Calculated properties

| Crystal | Case | Method | Remark | Result |
|---|---|---|---|---|
| second intermediate in the aqueous cleavage of the Ge-Ge bond of Ge(OH)3-GeH3 (a cluster model of germanium) by acid hydrolysis with H3O⁺ | 3 further explicit waters, etchant at 1 mol/L, associative path; at this point: with the bond broken and a new group on the center | B3LYP-D4/C-PCM | - | d(Ge–Ge) for the bond to the leaving group 4.236 angstrom |
| single Re adatom at a B-type step on Re(0001) | - | PBEsol | - | E(step foot) − E(terrace) -0.873 eV |
| OH-terminated α-cristobalite SiO2(101) with 4.9 single Si-OH groups per nm² | band of the O-H stretch of weakly hydrogen-bonded OH bonded to Si (the lower in wavenumber of 2 such; one mode per cell) at the reacting site before the step Ga-O-H* + HfCl4 → Ga-O-HfCl3* + HCl (earlier: GaMe3 binds at O-H and loses Me as CH4, then H2O replaces the grafted group's Me with OH, releasing CH4 (twice)), slab model with a cell area of 1.6 nm² | PBEsol | not checked against measurements; another conformer than in r2SCAN+rVV10 | infrared intensity per cell for polarization perpendicular to the surface 14 km/mol |
| clean α-Al2O3(1-102) | reacted acetic acid (split into C2H3O2 (on Al) and H (on O)), adsorption density 0.82 nm⁻² | r2SCAN on r2SCAN+rVV10 geometries | other products may be lower | change in the vacuum energy level from the adsorbate-free to the adsorbate-covered surface -0.43 eV |